Computed values

Calculations on the aqueous deprotonation step [BF₃(OH)]⁻ → [BOF₃]²⁻ + H⁺ with ωB97M-V/SMD//B3LYP-D4 with 12 explicit outer waters plus a DLPNO-CCSD(T) correction found without them (remark: the same calculation in ωB97M-V/SMD missed its lab check; the method's mean absolute error on like measurements is 1.9 log units) yield a pKa value at 25 °C of 18.0.
With r2SCAN-D4/SMD//B3LYP-D4 with no outer waters and a literature proton hydration energy, we obtain for the protolytic equilibrium [Cu(SO₄)(H₂O)₅] ⇌ H⁺ + [Cu(SO₄)(OH)(H₂O)₃]⁻ + H₂O in aqueous medium (ligand, in any protonation state: sulfate) (remark: the same calculation in ωB97M-V/SMD missed its lab check; the method's mean absolute error on like measurements is 4.0 log units) a pKa value at 25 °C of 6.6.
Calculations on [CoCl₃(H₂O)₃] = [CoCl₃(OH)(H₂O)₂]⁻ + H⁺ in aqueous solution with DLPNO-CCSD(T)/CBS//B3LYP-D4 plus ωB97M-V/SMD solvation with no outer waters and a literature proton hydration energy (remark: the same calculation in ωB97M-V/SMD missed its lab check; the method's mean absolute error on like measurements is 4.4 log units; a large T1 diagnostic; a closed shell was kept, though an open one is lower) yield a pKa value at 25 °C of 8.3.
With PBE0-D3(BJ)/SMD//B3LYP-D4 with 12 explicit outer waters, we obtain for the aqueous deprotonation step [PdCl₃(H₂O)]⁻ → [PdCl₃(OH)]²⁻ + H⁺ (remark: the same calculation in ωB97M-V/SMD missed its lab check; the method's mean absolute error on like measurements is 2.2 log units) a pKa value at 25 °C of 7.4.
Calculations on the aqueous equilibrium [Ta(C6H4O2)(OH)3(H2O)] ⇌ [TaO(C6H4O2)(OH)2(H2O)]⁻ + H⁺ (ligand, in any protonation state: catecholate) with PBE0-D3(BJ)/SMD//B3LYP-D4 with 12 explicit outer waters (remark: the same calculation in ωB97M-V/SMD missed its lab check; the method's mean absolute error on like measurements is 2.2 log units) yield a pKa value at 25 °C of 4.4.
With PBE0-D3(BJ)/SMD//B3LYP-D4 with no outer waters and a literature proton hydration energy, we obtain for the aqueous equilibrium [Pb(NH2OH)(H2O)5]²⁺ ⇌ [Pb(NH2OH)(OH)(H2O)4]⁺ + H⁺ (ligand, in any protonation state: hydroxylamine) (remark: the same calculation in ωB97M-V/SMD missed its lab check; the method's mean absolute error on like measurements is 4.1 log units) a pKa value at 25 °C of 7.6.
With r2SCAN-D4/SMD//B3LYP-D4 with no outer waters and a literature proton hydration energy, we obtain for the aqueous equilibrium [WO2F(OH)2(H2O)]⁻ ⇌ [WO3F(OH)]²⁻ + H2O + H⁺ (remark: the same calculation in ωB97M-V/SMD missed its lab check; the method's mean absolute error on like measurements is 4.0 log units) a pKa value at 25 °C of 10.6.
With r2SCAN-D4/SMD//B3LYP-D4 with 12 explicit outer waters, we obtain for the aqueous equilibrium C6H21N4³⁺ ⇌ C6H20N4²⁺ + H⁺ (ligand, in any protonation state: triethylenetetramine) (remark: the method's mean absolute error on like measurements is 2.0 log units) a pKa value at 25 °C of 7.2.
With ωB97M-V/SMD//B3LYP-D4 with 12 explicit outer waters, we obtain for the solution-phase equilibrium [Ni(NO₃)(H₂O)₅]⁺ ⇄ [Ni(NO₃)(OH)(H₂O)₄] + H⁺ (solvent: water) (ligand, in any protonation state: nitrate) (remark: this method missed its lab check; the method's mean absolute error on like measurements is 1.6 log units) a pKa value at 25 °C of 8.4 and a ΔrG° at 25 °C of 48.0 kJ/mol.
With ωB97M-V/SMD//B3LYP-D4 with no outer waters and a literature proton hydration energy, we obtain for the proton dissociation step [Al(C₂H₃O₂)(H₂O)₅]^2+ <=> [Al(C₂H₃O₂)(OH)(H₂O)₄]^+ + H^+ in water (ligand, in any protonation state: acetate) (remark: this method missed its lab check; the method's mean absolute error on like measurements is 4.1 log units) a pKa value at 25 °C of -0.1 and a ΔrG° at 25 °C of -0.5 kJ/mol.
With r2SCAN-D4/SMD//B3LYP-D4 with no outer waters and a literature proton hydration energy, we obtain for the aqueous equilibrium C2H5O7P2³⁻ ⇌ C2H4O7P2⁴⁻ + H⁺ (ligand, in any protonation state: 1-hydroxyethane-1,1-diphosphonate) (remark: the same calculation in ωB97M-V/SMD missed its lab check; the method's mean absolute error on like measurements is 3.4 log units) a pKa value at 25 °C of 21.2.
With ωB97M-V/C-PCM//B3LYP-D4 with no outer waters and a literature proton hydration energy, we obtain for the aqueous equilibrium NH2OH ⇌ NH2O⁻ + H⁺ (ligand, in any protonation state: hydroxylamine) (remark: the same calculation in ωB97M-V/SMD missed its lab check) a pKa value at 25 °C of 28.7.
With ωB97M-V/SMD//B3LYP-D4 with 12 explicit outer waters, we obtain for the aqueous equilibrium [Rh(OH)3(H2O)3] ⇌ [Rh(OH)4(H2O)2]⁻ + H⁺ (remark: this method missed its lab check; the method's mean absolute error on like measurements is 1.6 log units) a pKa value at 25 °C of 9.3 and a ΔrG° at 25 °C of 53.2 kJ/mol.
Calculations on the proton dissociation step [Ru(C₂H₃N₃)(H₂O)₅]^2+ <=> [Ru(C₂H₂N₃)(H₂O)₅]^+ + H^+ in water (ligand, in any protonation state: 1,2,4-triazole) with PBE0-D3(BJ)/SMD//B3LYP-D4 with no outer waters and a literature proton hydration energy (remark: the same calculation in ωB97M-V/SMD missed its lab check; the method's mean absolute error on like measurements is 4.1 log units) yield a pKa value at 25 °C of 7.6.
With ωB97M-V/SMD//B3LYP-D4 with no outer waters and a literature proton hydration energy, we obtain for the aqueous equilibrium [Ni(C2H4NO2)(H2O)4]⁺ ⇌ [Ni(C2H4NO2)(OH)(H2O)3] + H⁺ (ligand, in any protonation state: glycinate) (remark: this method missed its lab check; the method's mean absolute error on like measurements is 4.1 log units) a pKa value at 25 °C of 12.8 and a ΔrG° at 25 °C of 73.3 kJ/mol.
With ωB97M-V/SMD//B3LYP-D4 with no outer waters and a literature proton hydration energy, we obtain for the acid ionization C₄H₈NO₄⁺(aq) ⇌ H⁺(aq) + C₄H₇NO₄(aq) (ligand, in any protonation state: iminodiacetate) (remark: this method missed its lab check; the method's mean absolute error on like measurements is 3.0 log units) a pKa value at 25 °C of -0.2 and a ΔrG° at 25 °C of -1.3 kJ/mol.
Calculations on the uptake of one H₂O molecule by [Zn(C₃H₂O₄)(H₂O)₄](aq) yielding [Zn(C₃H₂O₄)(OH)(H₂O)₄]⁻(aq) plus H⁺(aq) (ligand, in any protonation state: malonate) with ωB97M-V/SMD//B3LYP-D4 with 12 explicit outer waters (remark: this method missed its lab check; the method's mean absolute error on like measurements is 1.6 log units) yield a pKa value at 25 °C of 11.6 and a ΔrG° at 25 °C of 66.4 kJ/mol.
With r2SCAN-D4/SMD//B3LYP-D4 with 12 explicit outer waters, we obtain for [Ta(HPO₄)(OH)₃(H₂O)₂] = [Ta(HPO₄)(OH)₄(H₂O)]⁻ + H⁺ in aqueous solution (ligand, in any protonation state: phosphate) (remark: the same calculation in ωB97M-V/SMD missed its lab check; the method's mean absolute error on like measurements is 2.6 log units) a pKa value at 25 °C of 6.4.
With ωB97M-V/SMD//B3LYP-D4 with no outer waters and a literature proton hydration energy, we obtain for the proton dissociation step [MoO(H₂O)₅]^2+ <=> [Mo(OH)₃(H₂O)₃]^+ + H^+ in water (remark: this method missed its lab check; the method's mean absolute error on like measurements is 4.1 log units) a pKa value at 25 °C of 0.6 and a ΔrG° at 25 °C of 3.6 kJ/mol.
Calculations on [HfCl(OH)₃(H₂O)₂] = [HfCl(OH)₄(H₂O)]⁻ + H⁺ in aqueous solution with PBE0-D3(BJ)/SMD//B3LYP-D4 with no outer waters and a literature proton hydration energy (remark: the same calculation in ωB97M-V/SMD missed its lab check; the method's mean absolute error on like measurements is 4.1 log units) yield a pKa value at 25 °C of 8.3.
Calculations on [WO(C₂O₄)(OH)₂(H₂O)] = [WO₂(C₂O₄)(OH)(H₂O)]⁻ + H⁺ in aqueous solution (ligand, in any protonation state: oxalate) with DLPNO-CCSD(T)/CBS//B3LYP-D4 plus ωB97M-V/SMD solvation with no outer waters and a literature proton hydration energy (remark: the same calculation in ωB97M-V/SMD missed its lab check; the method's mean absolute error on like measurements is 4.4 log units) yield a pKa value at 25 °C of -5.9.
With PBE0-D3(BJ)/SMD//B3LYP-D4 with 12 explicit outer waters, we obtain for [TaF₄(OH)(H₂O)] = [TaF₄(OH)₂]⁻ + H⁺ in aqueous solution (remark: the same calculation in ωB97M-V/SMD missed its lab check; the method's mean absolute error on like measurements is 2.2 log units) a pKa value at 25 °C of 1.3.
With ωB97M-V/SMD//B3LYP-D4 with 12 explicit outer waters plus a DLPNO-CCSD(T) correction found without them, we obtain for [NbO(O₂)(OH)(H₂O)₃] = [NbO(O₂)(OH)₂(H₂O)₂]⁻ + H⁺ in aqueous solution (ligand, in any protonation state: peroxide) (remark: the same calculation in ωB97M-V/SMD missed its lab check; the method's mean absolute error on like measurements is 1.9 log units) a pKa value at 25 °C of 6.7.
With ωB97M-V/C-PCM//B3LYP-D4 with no outer waters and a literature proton hydration energy, we obtain for the aqueous equilibrium [CoCl4(H2O)2]⁻ ⇌ [CoCl4(OH)]²⁻ + H2O + H⁺ (remark: the same calculation in ωB97M-V/SMD missed its lab check; a closed shell was kept, though an open one is lower; a structure keeps a stray imaginary mode) a pKa value at 25 °C of 4.0.
Calculations on the proton dissociation step [Ru(NH₃)₅(H₂O)]^2+ <=> [Ru(NH₃)₅(OH)]^+ + H^+ in water with PBE0-D3(BJ)/SMD//B3LYP-D4 with 12 explicit outer waters (remark: the same calculation in ωB97M-V/SMD missed its lab check; the method's mean absolute error on like measurements is 2.2 log units) yield a pKa value at 25 °C of 7.5.
With ωB97M-V/SMD//B3LYP-D4 with no outer waters and a literature proton hydration energy, we obtain for the protolytic equilibrium [Zn(OH)₂(H₂O)₃] ⇌ H⁺ + [Zn(OH)₃(H₂O)]⁻ + H₂O in aqueous medium (remark: this method missed its lab check; the method's mean absolute error on like measurements is 4.1 log units) a pKa value at 25 °C of 8.7 and a ΔrG° at 25 °C of 49.8 kJ/mol.
Calculations on the solution-phase equilibrium [Co(HSO₄)(H₂O)₅]⁺ ⇄ [Co(SO₄)(H₂O)₅] + H⁺ (solvent: water) (ligand, in any protonation state: sulfate) with PBE0-D3(BJ)/SMD//B3LYP-D4 with no outer waters and a literature proton hydration energy (remark: the same calculation in ωB97M-V/SMD missed its lab check; the method's mean absolute error on like measurements is 4.1 log units) yield a pKa value at 25 °C of -1.3.
Calculations on the acid ionization C₆H₆N₃⁺(aq) ⇌ H⁺(aq) + C₆H₅N₃(aq) (ligand, in any protonation state: benzotriazole) with ωB97M-V/C-PCM//B3LYP-D4 with no outer waters and a literature proton hydration energy (remark: the same calculation in ωB97M-V/SMD missed its lab check) yield a pKa value at 25 °C of -4.7.
With DLPNO-CCSD(T)/CBS//B3LYP-D4 plus ωB97M-V/SMD solvation with no outer waters and a literature proton hydration energy, we obtain for the aqueous deprotonation step [WO₂(O₂)(OH)]⁻ → [WO₃(O₂)]²⁻ + H⁺ (ligand, in any protonation state: peroxide) (remark: the same calculation in ωB97M-V/SMD missed its lab check; the method's mean absolute error on like measurements is 4.4 log units) a pKa value at 25 °C of 12.0.
With PBE0-D3(BJ)/SMD//B3LYP-D4 with 12 explicit outer waters, we obtain for the proton dissociation step [Co(C₃H₄N₂)(H₂O)₅]^2+ <=> [Co(C₃H₄N₂)(OH)(H₂O)₄]^+ + H^+ in water (ligand, in any protonation state: imidazole) (remark: the same calculation in ωB97M-V/SMD missed its lab check; the method's mean absolute error on like measurements is 2.2 log units) a pKa value at 25 °C of 8.2.
With r2SCAN-D4/SMD//B3LYP-D4 with no outer waters and a literature proton hydration energy, we obtain for the loss of H⁺ from H₃NSO₃ to give H₂NSO₃⁻ in water (ligand, in any protonation state: sulfamate) (remark: the same calculation in ωB97M-V/SMD missed its lab check; the method's mean absolute error on like measurements is 3.4 log units) a pKa value at 25 °C of 1.7.
Calculations on the aqueous equilibrium [Cr(HO2)(H2O)5]²⁺ ⇌ [Cr(HO2)(OH)(H2O)4]⁺ + H⁺ (ligand, in any protonation state: peroxide) with ωB97M-V/SMD//B3LYP-D4 with 12 explicit outer waters (remark: this method missed its lab check; the method's mean absolute error on like measurements is 1.6 log units) yield a pKa value at 25 °C of 1.9 and a ΔrG° at 25 °C of 10.9 kJ/mol.